{"compound": "PdMnRb2F6", "space_group": "Fm-3m", "method": "r2SCAN+U", "ρ_calc [g/cm3]": 4.78, "energy relative to competing phases [meV atom⁻¹]": 39}
{"compound": "V3K3O8", "space_group": "P-3m1", "method": "r2SCAN+U", "ρ_calc [g/cm3]": 3.25, "energy relative to competing phases [meV atom⁻¹]": -19}
{"compound": "Ti2NpO6", "space_group": "C2/m", "method": "r2SCAN", "ρ_calc [g/cm3]": 6.37}
{"compound": "PtYb", "space_group": "Cmcm", "method": "r2SCAN", "ρ_calc [g/cm3]": 14.04, "cohesive energy [eV/atom]": 5.05, "DOS at the Fermi level [per eV per atom]": 2.03}
{"compound": "GaBiLu2O6", "space_group": "Cmc21", "method": "r2SCAN", "ρ_calc [g/cm3]": 8.98, "energy relative to competing phases [meV atom⁻¹]": 52, "cohesive energy [eV/atom]": 5.82}
{"compound": "Pt4Fe2Mn2B", "space_group": "P4/mmm", "method": "r2SCAN", "ρ_calc [g/cm3]": 13.73, "energy relative to competing phases [meV atom⁻¹]": 159, "cohesive energy [eV/atom]": 5.32, "DOS at the Fermi level [per eV per atom]": 0.46}
{"compound": "MnLa2O4", "space_group": "I4/mmm", "method": "r2SCAN", "ρ_calc [g/cm3]": 6.70, "energy relative to competing phases [meV atom⁻¹]": 98, "cohesive energy [eV/atom]": 6.30, "DOS at the Fermi level [per eV per atom]": 0.12}
{"compound": "U2YbON2", "space_group": "I4/mmm", "method": "r2SCAN", "ρ_calc [g/cm3]": 13.33, "energy relative to competing phases [meV atom⁻¹]": 53, "cohesive energy [eV/atom]": 6.25, "DOS at the Fermi level [per eV per atom]": 0.58}